HISS gives V_O defect in the interface region of Al2SiO5 on GaN(0001) (3.0 Å into the amorphous Al2SiO5 from interface 1, the Ga face, (0001), of GaN against Al2SiO5, at a site bonded to 1 Al + 1 Si, Fermi level at the VBM of GaN, against O2 molecules) (remark: one site in one model; includes a wider rearrangement of the stack; not converged with the cell's size; a lower structure may be missing; not checked against measurements) a defect formation energy E_f for q = +2 of 0.76 eV.

rev-vdW-DF2 gives AlH(CH3) adsorbed on Al/Sc-terminated Al3Sc(111) precovered with 2.5 (MeCp) per nm² (2.03 nm² of surface per periodic cell) (remark: this method missed its lab check on clean surfaces; the surface itself rearranges; may include a further rebuilding of the surface) a formation energy with respect to solid Al and gas-phase CH4 of -0.12 eV.

HSE06 predicts that a near-interface Si vacancy, SiO2 on relaxed (001) Si0.75Ge0.25 (1.2 Å into the Si0.75Ge0.25 from interface 1, at a site bonded to 1 Ge + 1 O + 2 Si, Fermi level at the VBM of Si0.75Ge0.25, against Si) (remark: one site in one model; includes a wider rearrangement of the stack; the carrier is trapped on other atoms nearby; its rebonding leaves an atom further out short of a bond; not checked against measurements) has a defect formation energy E_f for q = +1 of 2.66 eV.

optB88-vdW//rev-vdW-DF2 gives SiF2N(CH3)2* on TiSi2(131) (C54 phase, Si/Ti termination, cell with a < b < c) (remark: the same calculation in rev-vdW-DF2 missed its lab check) a formation energy with gas-phase CH4, NH3, SiH4, HF and H2 molecules as reference of -3.31 eV.

r²SCAN+rVV10//rev-vdW-DF2 gives CH3CH(CH3)C(CH3)CH3 adsorbed on Al/Ru-terminated RuAl(110) (remark: the same calculation in rev-vdW-DF2 missed its lab check; some starts fell apart, so it may be short-lived; the slab's lower magnetic state isn't used) a formation energy (reference species: CH4(g), H2(g)) of 3.55 eV.

HISS predicts that an O atom in an interstitial position near the boundary between orthorhombic Hf0.5Zr0.5O2(100) and amorphous SiO2 (1.6 Å into the orthorhombic Hf0.5Zr0.5O2 from interface 2, bonded to 2 Hf + 1 O + 1 Zr at charge +2, bonded to 1 Hf + 2 Zr at charge -2, Fermi level at the VBM of orthorhombic Hf0.5Zr0.5O2, against O2 molecules) (remark: one site in one model; includes a wider rearrangement of the stack; the defect moves or rebonds away from this site; not checked against measurements) has a defect formation energy E_f for q = -1 of 4.25 eV and a defect formation energy E_f for q = -2 of 6.26 eV.

HSE06 predicts that F on O's site in amorphous In-Ga-Zn oxide (In:Ga:Zn = 10:1:1) (at an O site originally bonded to In at 2.09 Å, In at 2.15 Å, In at 2.26 Å, In at 2.42 Å, Fermi level at the conduction band minimum, against ½F2 and ½O2) (remark: a learned potential made the glass; not checked against measurements; one site in one model; the ion has left its site, so it's more like an interstitial near a neutral vacancy) has an E^f (q = -1) of 0.57 eV.

optB88-vdW//rev-vdW-DF2 predicts that Hf(NH2)F2 adsorbed on Hf/N-terminated HfN(100) (remark: the same calculation in rev-vdW-DF2 missed its lab check) has a reaction energy to form it from solid hafnium and gaseous HF, NH3 and H2 of -6.28 eV.